Computed values

r2SCAN+rVV10 run on MFM capacitor of tetragonal (P4mm) PbTiO3 (001) with its TiN(001) top and bottom electrodes shorted, 16 cation planes thick, ending in TiO2 below and PbO above, rock-salt TiN strained to fit the film, abrupt single-domain model, polarized away from the top interface, planes counted from the interface that the polarization points away from (remark: not checked against measurements; the electrode is strained by up to 8.1%) finished: out-of-plane polar displacement of cations relative to anions in cation layer 7 = 0.44 Å, out-of-plane polar displacement of cations relative to anions in cation layer 8 = 0.32 Å, out-of-plane polar displacement of cations relative to anions in cation layer 9 = 0.41 Å, out-of-plane polar displacement of cations relative to anions in cation layer 10 = 0.30 Å, out-of-plane polar displacement of cations relative to anions in cation layer 11 = 0.38 Å, out-of-plane polar displacement of cations relative to anions in cation layer 12 = 0.27 Å
ωB97M-V//ωB97X-D3(BJ) run on AlCl2⁻ formation through loss of neutral NSi2H6 in DEA to gaseous AlCl2(NSi2H6) (remark: not checked against measurements) finished: thermochemical threshold Eth(0 K) = 2.42 eV
r²SCAN run on Ta segregated to the Σ11 (113)[1-10] symmetric tilt GB in face-centred cubic Ir, substitutional (Ir replaced), solute loading 8.16 atoms per nm² finished: shortest Ta–Ta interatomic distance = 2.72 Å, smallest distance between an tantalum atom and any iridium atom = 2.77 Å, Q_Bader of solute Ta = 1.44 e, extra boundary-normal displacement of the grains compared with the clean boundary (positive = expansion) = 0.16 Å
HSE run on beta-Ga2O3, Li_Ga center, Ga site with O coordination number 4 and average bond distance 1.84 Å, supercell moment 2 μB for charge 0, 1 μB for charge -1 (remark: the carrier changes its orbital on the way; the host also self-traps holes; from an extrapolated curve; such barriers missed their lab check, and real ones can be far lower) finished: ΔEb for hole capture, q = -1 (classical, from potential energy curves along the configuration coordinate) = 0.01 eV
optB88-vdW//rev-vdW-DF2 run on Si(ads) on Ti5Si3(0001), mixed Si–Ti termination, cell cross-section 1.44 nm^2 (remark: not checked against measurements; its magnetic state may differ from rev-vdW-DF2's; the program warned about an electronic state) finished: integral formation energy per adsorbate at 2.1 nm⁻², SiH4(g)/H2(g) references = -0.34 eV, integral formation energy per adsorbate at 4.2 nm⁻², SiH4(g)/H2(g) references = -0.27 eV, integral formation energy per adsorbate at 6.3 nm⁻², SiH4(g)/H2(g) references = -0.26 eV, integral formation energy per adsorbate at 16.7 nm⁻², SiH4(g)/H2(g) references = -0.26 eV
ωB97M-V//ωB97X-D3(BJ) run on gaseous TiCpH, name: (cyclopentadienyl)hydridotitanium (remark: the singlet is spin-contaminated, so the true gap is probably about twice this) finished: singlet–triplet electronic energy gap (ES − ET) = 0.31 eV
binary-encounter-Bethe (BEB) theory on Hartree-Fock orbitals with an ωB97M-V threshold run on gaseous TiCpMe, name: (cyclopentadienyl)(methyl)titanium (remark: not checked against measurements; Hartree-Fock's electronic state may differ from DFT's) finished: peak electron-impact total ionization cross section (TICS) = 18.0 Å², energy of the electron-impact ionisation cross-section maximum = 72 eV
LDA on r2SCAN geometries run on ZnS (space group F-43m), intrinsic-type stacking fault on the (111) plane, p-type, carrier concentration 10×10²⁰ cm⁻³ (remark: not checked against measurements) finished: fault energy per unit area = 17.6 mJ/m²
r2SCAN + a Boltzmann size-effect model run on CaPt5 (space group P6/mmm), single-crystalline, (10-11) top surface, in-plane current with I ⟂ [-12-10], specularity parameter p = 0 at all surfaces (remark: not checked against measurements; its bulk resistivity comes from a calculation that missed its lab check) finished: thin-film resistivity at 295 K and 5 nm thickness = 34.4 μΩ cm, thin-film resistivity at 295 K and 10 nm thickness = 25.6 μΩ cm, thin-film resistivity at 295 K and 20 nm thickness = 21.1 μΩ cm
HSE run on interstitial H near the interface of pseudomorphic Si on Si0.75Ge0.25(001), 1.3 Å on the Si side of interface 1, coordinated by 2 Si at charge +1 and by 1 Si at charge -1 (remark: one site in one model; a metastable level; this method missed its lab check) finished: ε(+1/0) − E_VBM, Si0.75Ge0.25 = 0.70 eV, thermodynamic transition level (+1/0), energy below the conduction band edge of Si0.75Ge0.25 = 0.31 eV, ε(+1/0) − E_VBM, Si = 0.87 eV, thermodynamic transition level (+1/0), energy below the conduction band minimum of Si = 0.12 eV, ε(0/-1) − E_VBM, Si0.75Ge0.25 = 0.46 eV, thermodynamic transition level (0/-1), energy below the conduction band edge of Si0.75Ge0.25 = 0.54 eV
HSE06 on r2SCAN geometries run on AlN (space group P63mc), IDB*-type inversion domain boundary on the (10-10) plane, electron concentration 2×10²⁰ cm⁻³ (remark: not checked against measurements; the cell has little or no gap) finished: fault energy per unit area = 241 mJ/m²
r2SCAN+rVV10//rev-vdW-DF2 run on MoF2 adsorbed on Mo(110) precovered with 6.2 O per nm², 1.12 nm² cell (remark: the same calculation in rev-vdW-DF2 missed its lab check on clean surfaces; the layer rearranges into a higher form than its reference, and a lower one may exist) finished: formation energy (reference species: Mo(s), HF(g), H2(g)) = -1.11 eV, adsorption energy penalty vs. the clean surface (positive = weaker binding) = 1.02 eV
r2SCAN (VASP) run on GaAs (space group F-43m), As on Ga's site at the extrinsic stacking fault on (111), charge 0, relative to its site in the bulk (remark: not checked against measurements) finished: E_site (cubic stacking, 1.2 Å from the fault midplane toward the anion face) = -0.114 eV, E_site at d = 2.0 Å from the fault center (cation-face side, hexagonal layer) = -0.062 eV, site energy at 4.5 Å from the fault center toward the anion face (hexagonal stacking) = -0.064 eV, relative energy of the site with local cubic stacking 5.3 Å from the fault midplane on the cation-face side = -0.115 eV, relative energy of the site with local cubic stacking 8.6 Å from the fault midplane on the cation-face side = -0.009 eV
PBEsol ΔSCF on r2SCAN+rVV10 geometries run on hydroxylated monoclinic HfO2 (-111) facet with 2.3 terminal OH and 2.3 μ-OH groups per nm², surface O atom (bonded to Hf, and to Hf of the adsorbate; accepting an H bond from O; level with the adsorbate-free surface's top heavy atom) beside the adsorbed product of the step O-H* + Hf(MeCp)2Me(OMe) → O-Hf(MeCp)Me(OMe)* + MeCpH, θ = 0.76 nm⁻² (remark: its lab check passed, but had no case like this; the product may have lower forms) finished: O 1s binding energy (referenced to the vacuum level of the adsorbate-free surface, calibrated to one measured line) = 534.92 eV, O 1s binding energy shift relative to the substrate peak = -0.43 eV
r2SCAN+rVV10 run on Si(100)-(2×1), with one F on each dimer atom, etch step F2(g) → F (on a further Si and a further Si) + F (on the site's neighbour Si), with the surface's Si-Si parted (the first reaction of F2 near the C-Si back bond of (*Si)2(*SiF)CF; C in place of the reacting Si atom), 1.18 nm² cell finished: ΔZPE‡ (relative to the adsorbed state) = -0.02 eV, vibrational zero-point correction to the saddle-point energy relative to the infinitely separated reactants = 0.00 eV, ZPE correction to the reactant adsorption energy = 0.03 eV, ΔZPE of reaction, from isolated reactants to product = 0.06 eV
r²SCAN run on PtAl2 (space group Fm-3m), (100) surface, fluorite-type structure, 17.7 Å slab, with a stepped cut in a cell of 4.17 × 8.34 Å, on one of the slab's two faces, for the Pt atom 1.02 Å below the outermost atom finished: Bader charge = -3.56 e, closest Pt-Al contact = 2.5 Å
LAK run on CaAg (space group Cmcm), r2SCAN structure, axes a < c < b finished: ρ₀λ product along a (constant mean free path approximation) = 16.4 ×10⁻¹⁶ Ω m², ρλ along the b axis at constant λ = 14.9 ×10⁻¹⁶ Ω m², product of bulk resistivity and electron mean free path for current along c, with constant mean free path = 10.1 ×10⁻¹⁶ Ω m², product of bulk resistivity and electron mean free path ρ0λ (constant λ, conductivity averaged over directions) = 13.2 ×10⁻¹⁶ Ω m²
DD-PBE0 run on hydrogen interstitial (H_i) in amorphous In-Ga oxide with In:Ga = 1:2 (remark: a learned potential made the glass; not checked against measurements; some of its traps are shallow in r2SCAN, and may ionise in a larger cell) finished: standard deviation over sites of the energy difference ΔE (hydroxyl adjacent to two trapped electrons minus hydride) at charge -1 = 0.39 eV
BEEF-vdW on rescaled rev-vdW-DF2 geometries run on subsurface interstitial O under the Al-terminated γ-TiAl(110) surface, indices of the four-atom cell, 1.5 O atoms/nm², most stable site up to 2.15 Å deep (remark: the same calculation in rev-vdW-DF2 missed its lab check on pure metals) finished: O absorption energy relative to H2O(g) − H2(g) (negative if exothermic) = -1.09 eV, ΔE relative to on-surface O = 0.76 eV
ωB97M-V//PBE0-D3(BJ) run on the gas-phase reaction Al(CH3CH(CH2)CH3)2(N(CH3)2) → Al(CH3CH(CH2)CH3)(N(CH3)2)(CH3) + CH3CHCH2 (remark: not checked against measurements) finished: ΔrH(298 K) = 79.0 kJ mol⁻¹
B3LYP-D4/C-PCM run on second intermediate in the aqueous cleavage of the B-O bond of B(OH)2-OPO(OH)2 (a cluster model of borophosphosilicate glass) by OH⁻, 3 further explicit waters, etchant at 1 mol/L, associative path; at this point: adduct finished: B–O distance to the leaving group = 1.538 Å
r2SCAN+rVV10 run on tetragonal (P42/nmc) ZrO2 doped with Y on 6.25% of the cation sites, with compensating vacancies on 1.56% and uncompensated vacancies on 3.12% of the O sites, cell and ions relaxed to zero stress, single Zr30Y2O61 SQS cell finished: Bader charge of Y (average) = 2.26 e, Bader charge of Zr (average) = 2.62 e, Bader charge of O (average) = -1.36 e
r²SCAN run on InGaZnO4 (amorphous, quench rate = 270 K/ps), In atom (with a share of the trapped electrons; neighbours O at 2.07, 2.30 and 2.56 Å; H at 2.07 Å; nearest metal In at 2.84 Å; 1.93 Å from the defect) at an O vacancy holding one H (charge -1; as H on metal; the missing O was bonded to 2 In and 1 Zn; nearest metals In at 1.9 Å, In at 2.0 Å, In at 2.6 Å, Ga at 3.2 Å and Ga at 3.3 Å) (remark: a learned potential made the glass; metals trap two of the electrons, and in HSE06 such forms are almost never as stable as charge +1; includes a lasting rearrangement of the glass) finished: change in atomic-sphere s occupancy Δns (same atom, with the defect minus without) = 0.22
TASK on r2SCAN+rVV10 geometries run on a shorted capacitor of polar (Pca21) ZrO2 (001) between Ta-ended TaN(111) electrodes, 8 cation planes thick, rock-salt TaN strained to fit the film, abrupt single-domain model, polarization counted from cubic fluorite (remark: the same calculation in HSE06 missed its lab check; an electrode reconstructed) finished: electron barrier height for polarization directed away from the interface = 1.11 eV, electron barrier height for polarization directed toward the interface = 1.77 eV, hole barrier height for polarization directed away from the interface = 4.02 eV, hole barrier height for polarization directed toward the interface = 3.37 eV